SiCl$_2$OC(CH$_3$)(CHC(CH$_3$)(O))(ads) → SiClOC(CH$_3$)(CHC(CH$_3$)(O))(ads) + Cl(ads) on CoSi(100) (Co/Si-terminated) by optB88-vdW//rev-vdW-DF2 (remark: not checked against measurements) => reaction energy with each species adsorbed separately 0.38 eV
shorted metal-ferroelectric-metal structure of Pca2_1 Hf$_{0.5}$Zr$_{0.5}$O$_2$(111) with Ru(0001) as top and bottom electrodes, 6 cation planes thick, ordered alloy, hcp Ru strained to fit the film, abrupt single-domain model, polarization counted from cubic fluorite, with W in place of all the outermost cations and 1 O added for each outermost cation at its top interface, polarized away from the top interface, planes counted from the interface that the polarization points away from by r2SCAN+rVV10 (remark: not checked against measurements; the film became distorted at an interface) => layer-resolved density of states at E$_F$ for cation layer 1 0.99 per eV per cation, layer-resolved density of states at E$_F$ for cation layer 2 0.012 per eV per cation, layer-resolved density of states at E$_F$ for cation layer 3 0.00054 per eV per cation, layer-resolved density of states at E$_F$ for cation layer 4 0.00033 per eV per cation, layer-resolved density of states at E$_F$ for cation layer 5 0.0058 per eV per cation, layer-resolved density of states at E$_F$ for cation layer 6 0.11 per eV per cation
silicon carbide (F$\bar{4}$3m), intrinsic SF on (111), biaxially stretched by 2% in the plane by LDA on r2SCAN geometries (remark: not checked against measurements) => planar fault energy 22.4 mJ/m²
a-InGaZnO$_4$ at a low density of 4.75 g/cm³, O atom (bonded to 1 In and 2 Zn; 3.65 Å from the defect) at interstitial H (charge -1; as H on metal; nearest metals In at 1.8 Å, Ga at 2.8 Å, In at 3.1 Å, In at 3.1 Å and Zn at 3.2 Å) by LAK on r2SCAN geometries (remark: such values missed their lab check; a learned potential made the glass; usually not the lowest form at this charge) => ¹⁷O NMR quadrupolar coupling parameter C_Q 5.21 MHz